crystal  space group  system  method  theoretical largest energy gap near the Fermi level [eV]  theoretical E_gap (HOMO-LUMO) [eV]  observed
SiGe  P3m1, trigonal  substitutional gallium on the silicon site (site 2 of 4), 1 in every 16 substituted  GFN1-xTB (tight binding)  0.296  0.000  Si0.5Ge0.5 (alloy, amorphous): optical gap = 1.43 eV (film, hydrogenated a-Si,Ge:H, about 50 at.% Ge, magnetron sputtered, Tauc plot)